Q: What does r²SCAN+rVV10 give for a top Al atom (originally bonded to 6 F) carrying 2 I (the surface has 2 F fewer) on six-coordinate site of α-AlF3(01-12) (periodic surface cell, 1.92 nm² in area) (remark: a state may be metastable)?
A: The Bader charge of the Al atom is 2.55 e, the total Bader charge of the ligands is -1.37 e, the outward displacement of the Al atom is -0.03 Å, the length of the Al atom's shortest bond to the surface is 1.78 Å and the number of the Al atom's remaining bonds to the surface is 4.

Q: What does r²SCAN+rVV10 give for the Al_i defect in trigonal tellurium?
A: The Bader charge of the Al atom (defect charge -1) is 1.94 e.

Task: estimate the r²SCAN+rVV10 result for a top Al atom (originally bonded to 3 O) carrying 3 SCH3 (the surface has 3 H on its O atoms) on clean α-Al2O3(0001) surface (periodic surface cell, 1.37 nm² in area).
Answer: Bader charge of the Al atom 2.49 e, total Bader charge of the ligands -2.36 e, outward displacement of the Al atom 1.18 Å, length of the Al atom's shortest bond to the surface 1.92 Å and number of the Al atom's remaining bonds to the surface 3